Calculated properties

- EuMnC2O6 (space group R-3): r2SCAN+U site-averaged Eu spin moment (incl. induced contributions) 6.99 μB, site-averaged Mn spin moment (incl. induced contributions) 4.99 μB